{"compound": "ordered Pt₂Ge₀.₅Si₀.₅", "space_group": "P4/mmm", "method": "PBEsol", "remark": "without LO-TO splitting", "highest optical phonon frequency at Γ [cm^-1]": 392}
{"compound": "AlCoVLi", "space_group": "F4̄3m", "system": "(001) biaxial strain, ε∥ = +2.4%, ε⊥ = 0", "method": "vdW-DF-cx", "remark": "without LO-TO splitting", "highest optical phonon frequency at Γ [cm^-1]": 500}
{"compound": "HfCu3", "space_group": "Pm-3m", "method": "optB88-vdW", "remark": "without LO-TO splitting", "highest optical phonon frequency at Γ [cm^-1]": 178}
{"compound": "ZnFr₄As₂", "space_group": "R3̄m", "system": "using the Fr₄ZnP₂ cell parameters", "method": "PBEsol", "remark": "without LO-TO splitting", "highest optical phonon frequency at Γ [cm^-1]": 334}
{"compound": "HgGeSb2", "space_group": "R-3m", "method": "HSE06", "remark": "without LO-TO splitting", "highest optical phonon frequency at Γ [cm^-1]": 132}
{"compound": "Co4N", "space_group": "Pm-3m", "system": "+3% biaxial strain in the (111) plane, other dimensions held", "method": "SevenNet-0 (machine-learned potential)", "remark": "without LO-TO splitting", "highest optical phonon frequency at Γ [cm^-1]": 376}
{"compound": "ordered K₀.₇₅Rb₀.₂₅F", "space_group": "Cmmm", "method": "r2SCAN", "remark": "without LO-TO splitting", "highest optical phonon frequency at Γ [cm^-1]": 270}
{"compound": "TiTlAuAg₂S₄", "space_group": "P4̄2m", "method": "HSE12", "remark": "without LO-TO splitting", "highest optical phonon frequency at Γ [cm^-1]": 400}
{"compound": "Na2CuAs", "space_group": "Cmcm", "system": "+1% uniaxial strain along [001]", "method": "SevenNet-l3i5 (machine-learned potential)", "remark": "without LO-TO splitting", "highest optical phonon frequency at Γ [cm^-1]": 262}
{"compound": "Ruddlesden-Popper ZrBa₂O₄", "space_group": "I4/mmm", "system": "(001) biaxial strain, ε∥ = -4.5%, ε⊥ = 0", "method": "SevenNet-l3i5+D3(BJ) (machine-learned potential)", "remark": "without LO-TO splitting", "highest optical phonon frequency at Γ [cm^-1]": 685}
{"compound": "LiCsGeF₆", "space_group": "P312", "system": "-3% (0001) biaxial strain", "method": "HSE06", "remark": "without LO-TO splitting", "highest optical phonon frequency at Γ [cm^-1]": 621}
{"compound": "AgPdY₂", "space_group": "P4/mmm", "method": "PBEsol", "remark": "without LO-TO splitting", "highest optical phonon frequency at Γ [cm^-1]": 174}